compound  space group  system  expt.  functional  result
tetragonal Cd4SiAs4  P-42_1c  temperature: 300  -  r2SCAN+rVV10  lattice thermal conductivity along c at 300 K by the Boltzmann equation in r2SCAN 0.51 W/(m K)
tetragonal SnBeLi2Te4  I-42m  (211) slab  -  r2SCAN+rVV10  surface energy 0.48 J/m2
tetragonal IrLaCa4  I4/m  -  -  DFT-PBEsol  bulk modulus 24 GPa
tetragonal CuMoTi2  P4/mmm  (102) slab  -  DFT-r2SCAN  work function 4.26 eV
Mg2ZrAlB8  P6/mmm  -  -  DFT-r2SCAN  bulk modulus 180 GPa
hexagonal Ga3InN4  P6_3mc  -  -  full matrix elements in PBEsol, on HSE06's bands  electron mobility from full matrix elements 1900 cm²/(V s)
cubic WKO3  Pm-3m  -  -  DFT-r2SCAN  magnetic moment 0.00 μB/atom
monoclinic Co4W2Ti2CaNaGeAs5  Pm  -  -  DFT-r2SCAN  lattice thermal conductivity in its best direction at 300 K by the Boltzmann equation in r2SCAN 11.01 W/(m K)
monoclinic Sn2In4Hg2Mn  C2/m  -  -  DFT-r2SCAN  density 8.22 g/cm³; energy above competing phases 69 meV/atom; cohesive energy 2.21 eV/atom; states at Fermi level 0.40 per eV per atom
monoclinic TiHfO4  P2/c  -  TiHfO4 (orthorhombic, Pbcn): optical gap 3.42 eV (nanostructure, nanocrystalline sputtered film, allowed indirect transition, optical transmission)  DFT-HSE06  calculated band gap 4.98 eV
Zn16Zr15TiN32  Pm  -  -  r2SCAN, of the electrons alone, at long wavelengths  refractive index 2.590; birefringence 0.105
tetragonal Mg2YLa2  I4/mmm  -  -  DFT-r2SCAN  density 4.40 g/cm³; energy above competing phases 13 meV/atom; cohesive energy 3.17 eV/atom; states at Fermi level 0.87 per eV per atom